r2SCAN meta-GGA predicts that Ni2AuSe3 (P-3m1) has a partial DOS of Ni 3d states at EF per eV and Ni atom of 0.30, a partial DOS of Au 5d states at EF per eV and Au atom of 0.17 and a partial DOS of Se 4p states at EF per eV and Se atom of 0.17.